DFT results

Calculations on a Zn vacancy neighboring a F dopant on an O site in wurtzite zinc oxide in P63mc, No. 186 (charge 0, spin 1/2, about C1 symmetry, nucleus: Zn with 4 O at 1.94 to 2.00 Å, 2.0 Å from the atom with the most spin, the lower in isotropic coupling's size of 2 such) with r²SCAN on HSE06 geometries (remark: the isotropic part lacks core polarization) yield an isotropic hyperfine coupling constant of ⁶⁷Zn of -17.7 MHz and an axial hyperfine parameter b(⁶⁷Zn) (where A∥ = a + 2b) of -1.82 MHz.
Calculations on Sn on In's site next to Zn on Ga's site in InGaZnO4 in P2/m (Ga and Zn ordered in rows, charge +1, spin 1/2, on the In site with 6 O at a mean 2.19 Å, about Cs symmetry, nucleus: Zn with 4 O at 1.97 Å, part of the defect, 2.52 Å from the atom with the most spin) with PBEsol on HSE06 geometries (remark: not a gapped ground state in this method; the isotropic part lacks core polarization) yield an isotropic hyperfine coupling constant of ⁶⁷Zn of -9.52 MHz and an axial hyperfine parameter b(⁶⁷Zn) (where A∥ = a + 2b) of 3.51 MHz.